Calculated properties

We ran hybrid DFT (HSE06) on LiPd2Sb (Fm-3m) and found that its ΔH_f is -0.79 eV/atom.
When Ca4ZnSe5 (R-3m) is calculated with PET-MAD-S 1.6 (machine-learned potential), the ΔH_f is -1.94 eV/atom.
When CdSiSbAs (I212121) is calculated with MS2 (remark: doubtful: it includes the strain energy of another functional's geometry), the ΔH_f is 0.04 eV/atom.
When Mg2Cd2S3Se (Cmm2) is calculated with DFT (LDA), the ΔH_f is -1.05 eV/atom.
We ran OFR2 on TiVGe (I4/mmm) (remark: doubtful: it includes the strain energy of another functional's geometry) and found that its ΔH_f is -0.60 eV/atom.
When ZnAl5 (Cmmm) is calculated with hybrid DFT (HSE06) (remark: doubtful: it includes the strain energy of another functional's geometry), the ΔH_f is 0.03 eV/atom.
When Ag12Ga3Sn (P4/mmm) is calculated with r²SCAN+D3(BJ), the ΔH_f is 0.02 eV/atom.
We ran DFT (r2SCAN) on Ag2Cu5 (I4/mmm) (I4/mmm starting geometry) and found that its ΔH_f is 0.06 eV/atom.
We ran PET-OMat-S (machine-learned potential) on LiAgAlInS4 (I-4) and found that its ΔH_f is -0.87 eV/atom.
When Mg3Sb2O8 (Cmce) is calculated with DFT (r2SCAN), the ΔH_f is -2.20 eV/atom.
When Ta2CoAl3 (P63/mmc) is calculated with DFT (LDA) (remark: doubtful: it includes the strain energy of another functional's geometry), the ΔH_f is -0.42 eV/atom.
We ran PET-OMat-S (machine-learned potential) on Hg2GeSiAs4 (Fmm2) and found that its ΔH_f is 0.08 eV/atom.
We ran DFT (r2SCAN) on Hf2B3 (Cmcm) and found that its ΔH_f is -0.97 eV/atom.
When H4GeNCl3 (R3) is calculated with r²SCAN+rVV10, the ΔH_f is -0.78 eV/atom.
When Ag2ZnSiS2Te2 (Pm) is calculated with DFT (r2SCAN), the ΔH_f is -0.34 eV/atom.
When Ti10Mn8FeCu (I4/mmm) is calculated with MACE-MPA-0 (machine-learned potential), the ΔH_f is -0.29 eV/atom.